a Si vacancy with added 4 H near the interface of SiO2 on Si0.75Ge0.25(001) strained to Si, 3.5 Å into the Si0.75Ge0.25 from interface 1 by r²SCAN (remark: one site in one model; a nearby site is lower; a lower state of another sort isn't counted; not checked against measurements) => E_bind (positive = bound) referenced to 4 H atoms in vacuum, EF = EC of Si₀.₇₅Ge₀.₂₅ 11.71 eV